Calculated properties

| Formula | System | Functional | Remark | Activation barrier (from the adsorbed state) [eV] | Transition-state energy (relative to the separated reactants) [eV] | Reverse barrier (from the adsorbed products) [eV] | Overall barrier (largest rise from any state to a later one, desorption included) [eV] |
|---|---|---|---|---|---|---|---|
| amorphous SiO2 with 4.1 OH per nm² | reaction O-H* + SiMe3(OEt) → O-SiMe2(OEt)* + CH4 (first ligand exchange), 1.45 nm² cell | rev-vdW-DF2//r2SCAN+rVV10 | r2SCAN+rVV10 missed its lab check on barriers; a higher saddle may lie on the way; one patch of a glass that a learned potential made; the saddle covers only part of the step | 1.66 | 0.63 | 2.33 | 1.66 |